Calculated properties

InAlP2 (P-4m2) with Be on 12.5% of the In sites (1.4×10²¹ cm⁻³), ordered alloy, periodic array of neutral dopants, at the undoped r2SCAN lattice, no spin-orbit coupling
functional: LAK on r²SCAN geometries
remark: not checked against measurements
Fermi level below the valence band edge (undoped host with as many holes in rigid bands): 0.282 eV
density of states at the Fermi level (undoped host with as many holes in rigid bands): 9.7e+21 per eV per cm³

Zn-substituted SiGe (F-43m, 1.56% Zn occupancy on the Si site, 3.7×10²⁰ cm⁻³), ordered alloy, periodic array of neutral dopants, at the undoped r2SCAN lattice, no spin-orbit coupling
functional: LAK on r²SCAN geometries
remark: not checked against measurements
Fermi level below the valence band edge (undoped host with as many holes in jellium): 0.289 eV

V-doped Ge (Fd-3m, 3.4×10²⁰ cm⁻³, 0.781 at.% substitutional V), periodic array of neutral dopants, at the undoped r2SCAN lattice, no spin-orbit coupling, conduction band edge taken at L
functional: r²SCAN
remark: not checked against measurements
Fermi level below the valence band edge: 0.177 eV
Fermi level below the conduction band edge: 0.716 eV

CdTe (F-43m) with Li on 6.25% of the Cd sites (9.0×10²⁰ cm⁻³), periodic array of neutral dopants, at the undoped r2SCAN+rVV10 lattice, no spin-orbit coupling
functional: TASK on r²SCAN geometries
remark: not checked against measurements
Fermi level below the valence band edge (undoped host with as many holes in rigid bands): 0.199 eV
density of states at the Fermi level (undoped host with as many holes in rigid bands): 7.1e+21 per eV per cm³

InAs (F-43m) with a substitutional tin concentration of 1.1×10²¹ cm⁻³ (6.25% of the arsenic sublattice), periodic array of neutral dopants, at the undoped r2SCAN+rVV10 lattice, no spin-orbit coupling
functional: HSE06 on r²SCAN geometries
remark: not checked against measurements
Fermi level below the valence band edge: 0.236 eV
Fermi level below the conduction band edge: 0.491 eV

2H-MoTe2 (P63/mmc) with V on 2% of the Mo sites (2.6×10²⁰ cm⁻³), bulk layered crystal, periodic array of neutral dopants, at the undoped r2SCAN+rVV10 lattice, no spin-orbit coupling
functional: LAK on r²SCAN+rVV10 geometries
remark: not checked against measurements; the sampled k-points may miss some valleys
Fermi level below the valence band edge (undoped host with as many holes in jellium): 0.081 eV

2H-MoS₂ (space group P63/mmc) with Nb replacing 3.12% of the Mo atoms (5.8×10²⁰ cm⁻³), bulk layered crystal, periodic array of neutral dopants, at the undoped r2SCAN+rVV10 lattice, no spin-orbit coupling
functional: r²SCAN on r²SCAN+rVV10 geometries
remark: not checked against measurements
Fermi level below the valence band edge (undoped host with as many holes in jellium): 0.320 eV

C-substituted AlSb (F-43m, 1.56% C occupancy on the Sb site, 2.7×10²⁰ cm⁻³), periodic array of neutral dopants, at the undoped r2SCAN+rVV10 lattice, no spin-orbit coupling
functional: LAK on r²SCAN geometries
remark: not checked against measurements
Fermi level below the valence band edge: 0.105 eV
Fermi level below the conduction band edge: 1.706 eV

V-substituted SiGe (F-43m, 1.56% V occupancy on the Si site, 3.7×10²⁰ cm⁻³), ordered alloy, periodic array of neutral dopants, at the undoped r2SCAN lattice, no spin-orbit coupling
functional: LAK on r²SCAN geometries
remark: not checked against measurements
Fermi level below the valence band edge: 0.137 eV
Fermi level below the conduction band edge: 1.283 eV

C-substituted AlSb (F-43m, 3.12% C occupancy on the Sb site, 5.4×10²⁰ cm⁻³), periodic array of neutral dopants, at the undoped r2SCAN+rVV10 lattice, no spin-orbit coupling
functional: r²SCAN
remark: not checked against measurements
Fermi level below the valence band edge (undoped host with as many holes in rigid bands): 0.174 eV
density of states at the Fermi level (undoped host with as many holes in rigid bands): 4.7e+21 per eV per cm³

CdTe (F-43m) with Li on 3.12% of the Cd sites (4.5×10²⁰ cm⁻³), periodic array of neutral dopants, at the undoped r2SCAN+rVV10 lattice, no spin-orbit coupling
functional: TASK on r²SCAN geometries
remark: not checked against measurements
Fermi level below the valence band edge (undoped host with as many holes in jellium): 0.127 eV

Si3Ge (P-4m2) with Zn on 2.08% of the Si sites (7.5×10²⁰ cm⁻³), ordered alloy, periodic array of neutral dopants, site beside 2 Si and 2 Ge, at the undoped r2SCAN lattice, site symmetry mm2, no spin-orbit coupling
functional: HSE06 on r²SCAN geometries
remark: not checked against measurements; another form is close in energy, and other methods may prefer it
Fermi level below the valence band edge (undoped host with as many holes in rigid bands): 0.423 eV
density of states at the Fermi level (undoped host with as many holes in rigid bands): 5.9e+21 per eV per cm³

Sn-substituted GaAs (F-43m, 3.12% Sn occupancy on the As site, 6.9×10²⁰ cm⁻³), periodic array of neutral dopants, at the undoped r2SCAN lattice, no spin-orbit coupling
functional: LAK on r²SCAN geometries
remark: not checked against measurements
Fermi level below the valence band edge (undoped host with as many holes in jellium): 0.221 eV

AlAs (F-43m) with a substitutional beryllium concentration of 1.4×10²¹ cm⁻³ (6.25% of the aluminum sublattice), periodic array of neutral dopants, at the undoped r2SCAN lattice, no spin-orbit coupling
functional: r²SCAN
remark: not checked against measurements
Fermi level below the valence band edge (undoped host with as many holes in jellium): 0.227 eV